Calculated properties

formula & symmetry & case & experiment & functional & calculated E$_{g}$ [eV] \\
\hline
HfZrO4 & - & (001) film, about 8 Å thick ({101} on the underlying tetragonal axes), with S for the outermost O & - & HSE06@PBE & 3.36 \\
α-quartz SiO$_{2}$(0001) surface & P3$_{1}$21 & 7.3 Å slab & bulk SiO2 (quartz, P3121): band gap 9.0 eV (approximate) & HSE06@PBE & 5.52 \\
Ti$_{2}$InC MAX phase(11$\bar{2}$0) surface & - & 7.8 Å slab & bulk Ti2InC (P63/mmc): band gap 0 eV (a metal, no gap) & DFT-PBEsol & 0.00 \\
SnPtS$_{4}$ & - & 2D form & - & DFT-PBEsol & 1.20 \\